Calculated properties

Crystal, Symmetry, System, Method, Quadrupole coupling eQVzz/h of ⁴⁷Ti [MHz], Net spin on the atom (in its Voronoi cell) [electrons]
anatase TiO2, I41/amd, "Ge on Ti's site, charge +1, spin 1/2, about Cs symmetry, nucleus: Ti with 6 O at 1.83 to 2.09 Å, 2.09 Å from the atom with the most spin", r²SCAN on HSE06 geometries, 21.6, -0.023